Computed values

CaNRh (space group P4$_{2}$/mmc, No. 131) by DFT-LDA → density of states within about 0.2 eV of the Fermi level 0.438 states/eV per atom
AgGaW (space group P4/nmm, No. 129) by HSE12 → density of states within about 0.2 eV of the Fermi level 0.232 states/eV per atom
NbNi$_{2}$ (space group Immm, No. 71), biaxially strained by +3.6% in the (001) plane, cell otherwise fixed by r²SCAN → density of states within about 0.2 eV of the Fermi level 0.725 states/eV per atom, mean Fermi velocity 3.539 10⁵ m/s, energy relative to the unstrained cell 45.27 meV/atom, mean in-plane stress, positive in tension 14.40 GPa
Au$_{3}$Rh$_{2}$ (space group I4/mmm, No. 139) by DFT-LDA → density of states within about 0.2 eV of the Fermi level 1.508 states/eV per atom, spin polarisation near the Fermi level -5.26 %, largest spin moment on one atom 0.191 μB
HP-LaPdSn, [11$\bar{2}$0] axis strained uniaxially by +1.5% by rSCAN → density of states within about 0.2 eV of the Fermi level 0.272 states/eV per atom
AsCu$_{3}$S$_{4}$ (space group P$\bar{4}$3m, No. 215), +2% strain along [110], no Poisson relaxation by r²SCAN → density of states within about 0.2 eV of the Fermi level 0.305 states/eV per atom, energy relative to the unstrained cell 2.952 meV/atom, uniaxial stress, positive in tension 2.415 GPa
Ta2V4CN2 (space group C2) by HSE12s → density of states within about 0.2 eV of the Fermi level 0.326 states/eV per atom
Ir$_{2}$NiSi$_{3}$Ti$_{3}$ (space group P$\bar{6}$2m, No. 189) by r²SCAN → density of states within about 0.2 eV of the Fermi level 0.859 states/eV per atom
HfOZr$_{2}$ (space group Cmmm, No. 65), in the unit cell of HfTi$_{2}$O by r²SCAN → density of states within about 0.2 eV of the Fermi level 0.359 states/eV per atom, mean Fermi velocity 5.763 10⁵ m/s, Drude plasma energy (mean over directions) 5.000 eV, resistivity times mean free path, ρλ (mean over directions) 12.82 10⁻¹⁶ Ω m²
InPt$_{5}$ (space group P$\bar{6}$2m, No. 189), under biaxial strain of -0.8% in the (0001) plane by r²SCAN+SOC → density of states within about 0.2 eV of the Fermi level 0.870 states/eV per atom, energy relative to the unstrained cell 1.891 meV/atom, mean in-plane stress, positive in tension -2.436 GPa
GeVW (space group I4mm, No. 107) by WC → density of states within about 0.2 eV of the Fermi level 0.989 states/eV per atom, mean Fermi velocity 3.297 10⁵ m/s
BaSiSnSrZn$_{2}$ (space group P3m1, No. 156) by r²SCAN → density of states within about 0.2 eV of the Fermi level 0.239 states/eV per atom, resistivity times mean free path, ρλ (mean over directions) 55.66 10⁻¹⁶ Ω m², resistivity times mean free path, ρλ (in the basal plane) 41.37 10⁻¹⁶ Ω m²
Al$_{3}$Cu (space group Pm$\bar{3}$m, No. 221) by SCAN+rVV10 → density of states within about 0.2 eV of the Fermi level 0.358 states/eV per atom, mean Fermi velocity 12.13 10⁵ m/s
HfPdNiCu (space group Pmmm) by MS-PBEl → density of states within about 0.2 eV of the Fermi level 0.714 states/eV per atom, mean Fermi velocity 3.046 10⁵ m/s
Sr6AsN (space group C2/m) by TASK → density of states within about 0.2 eV of the Fermi level 0.674 states/eV per atom
AlB2-type ScZn$_{2}$ by DFT-LDA → density of states within about 0.2 eV of the Fermi level 0.718 states/eV per atom, mean Fermi velocity 4.594 10⁵ m/s